Computed values

InAlN2 (P3m1), +1% biaxial strain in the (11-20) plane, other dimensions held by evGW0@r2SCAN -> calculated band gap 2.0 eV [observed: Al0.5In0.5N (alloy, wurtzite, P63mc): optical gap 2.56 eV (film, sputtered on sapphire, degenerate n-type 10^20-10^21 cm-3, Burstein-Moss shifted)]
intermetallic Nb$_{2}$VRh (Ama2) by SevenNet-0 (machine-learned potential) -> bulk modulus 199 GPa
LaAsO$_{3}$ (R3m) by DFT-LDA (remark: without LO-TO splitting) -> highest zone-center phonon frequency 741 cm⁻¹
Mg$_{2}$Sb$_{2}$O$_{7}$ (C2/m) by MACE-MPA-0 (machine-learned potential) -> formation energy -2.0 eV per atom
Cs$_{2}$SrOsO$_{6}$ (cesium strontium osmium oxide) (Fm-3m) by DFT (r2SCAN) -> formation energy -1.8 eV per atom
Na$_{2}$TlBiBr$_{6}$ (sodium thallium bismuth bromide) (R3) by PET-OMat-S (machine-learned potential) -> formation energy -1.2 eV per atom
PbSe2 (I4/mcm), +1.5% biaxial strain in the (001) plane by GFN1-xTB (tight binding) -> lowest optical phonon at the zone centre (negative if imaginary) 48.29 cm⁻¹
CuHg$_{2}$AlS$_{4}$ (copper mercury aluminum sulfide) (I-42m) by DFT (r2SCAN) -> calculated band gap 0.6 eV